DFT results

HSE06 run on monoclinic Si2GeN4 (P21/m) (remark: doubtful: it includes the strain energy of another functional's geometry) finished: mixing energy relative to Si3N4 and Ge3N4 in the P63/m structure = 8.346 meV per atom